DFT results

Cu3TaS2Te2 [#35], under uniaxial strain of +3% in the [010] direction, other dimensions fixed; r2SCAN; ⟨d_NN⟩ 2.402 Å; shortest S–neighbor distance in the first coordination shell 2.304 Å; first-shell S bond distance (max.) 2.378 Å
Pb2ZnSn3Se6 [#12], at the lattice parameters of Pb2CdSn3Se6; r2SCAN; ⟨d_NN⟩ 2.755 Å; average distance from the Zn site to its 6 nearest neighbors 2.817 Å
Pb2Ge2S3Se [#166], at the lattice parameters of Pb2Sn2S3Se; r2SCAN; ⟨d_NN⟩ 2.944 Å; average distance from the Ge site to its 6 nearest neighbors 2.903 Å
LaY2NO2 [#164], at the lattice parameters of LaSc2NO2; r2SCAN; ⟨d_NN⟩ 2.301 Å; average distance from the Y site to its 6 nearest neighbors 2.278 Å